HSE06 on r2SCAN geometries run on amorphous ternary oxide containing gallium and zinc in a mole ratio of 1 to 2, Ga atom (neighbours O at 1.85, 1.92, 1.94, 2.05 and 2.08 Å; nearest metal Ga at 2.79 Å; 5.01 Å from the defect) at an O vacancy holding one H (charge 0; as H on metal; the missing O was bonded to 4 Zn; nearest metals Zn at 1.5 Å, Zn at 1.6 Å, Zn at 1.8 Å, Zn at 2.4 Å and Zn at 3.5 Å) (remark: not checked against measurements; a learned potential made the glass; this method's Ga and In couplings were 30 to 70% too small in two measured radicals; the isotropic part lacks core polarization; this form is never the stable one in HSE06) finished: Ga-69 isotropic HFCC = 28.2 MHz, smallest-magnitude ⁶⁹Ga A-tensor principal value = 26.0 MHz, ⁶⁹Ga hyperfine principal value (intermediate in magnitude) = 26.5 MHz, largest-magnitude ⁶⁹Ga A-tensor principal component = 32.2 MHz
LAK on r2SCAN geometries run on amorphous In-Ga-Zn-O (In:Ga:Zn = 1:4:1), Ga atom (neighbours O at 1.87, 1.87, 1.89, 2.00 and 2.26 Å; nearest metal Ga at 3.09 Å; 4.48 Å from the defect) at an O vacancy with one H 2.3 Å away (charge 0; as H on metal; the missing O was bonded to 1 In and 2 Ga; the metals nearest to the vacant site are Ga at 1.7 Å, Ga at 2.0 Å, In at 2.2 Å, Zn at 3.1 Å and Ga at 3.2 Å) (remark: not checked against measurements; a learned potential made the glass; the isotropic part lacks core polarization; this form is never the stable one in HSE06) finished: Ga-69 isotropic HFCC = 85.1 MHz, smallest-magnitude ⁶⁹Ga A-tensor principal value = 82.5 MHz, ⁶⁹Ga hyperfine principal value (intermediate in magnitude) = 83.0 MHz, largest-magnitude ⁶⁹Ga A-tensor principal component = 89.7 MHz
r2SCAN meta-GGA run on amorphous ternary oxide containing gallium and zinc in a mole ratio of 5 to 1, Ga atom (neighbours O at 1.81, 1.84 and 1.86 Å; nearest metal Ga at 2.84 Å; 1.74 Å from the defect) with the most spin in its sphere at an O vacancy with one H 2.3 Å away (charge 0; as H on metal; the missing O was bonded to 3 Ga; the metals nearest to the vacant site are Ga at 1.6 Å, Ga at 1.7 Å, Ga at 1.9 Å, Zn at 3.2 Å and Ga at 3.3 Å) (remark: not checked against measurements; a learned potential made the glass; this method's Ga and In couplings were 30 to 70% too small in two measured radicals; the isotropic part lacks core polarization; this form is never the stable one in HSE06) finished: Ga-69 isotropic HFCC = 1633 MHz, smallest-magnitude ⁶⁹Ga A-tensor principal value = 1571 MHz, ⁶⁹Ga hyperfine principal value (intermediate in magnitude) = 1572 MHz, largest-magnitude ⁶⁹Ga A-tensor principal component = 1755 MHz
LAK on r2SCAN geometries run on amorphous In-Ga-Zn-O (In:Ga:Zn = 2:1:1), Ga atom (neighbours O at 1.81, 1.84 and 1.92 Å; H at 1.57 Å; nearest metal Zn at 3.03 Å; 1.57 Å from the defect) at an O vacancy with one H 2.4 Å away (charge 0; as H on metal; the missing O was bonded to 1 In and 2 Ga; the metals nearest to the vacant site are In at 1.8 Å, In at 2.4 Å, Ga at 2.6 Å, Zn at 3.0 Å and Ga at 3.5 Å) (remark: not checked against measurements; a learned potential made the glass; the isotropic part lacks core polarization; this form is never the stable one in HSE06) finished: Ga-69 isotropic HFCC = 35.3 MHz, smallest-magnitude ⁶⁹Ga A-tensor principal value = 30.3 MHz, ⁶⁹Ga hyperfine principal value (intermediate in magnitude) = 31.1 MHz, largest-magnitude ⁶⁹Ga A-tensor principal component = 44.5 MHz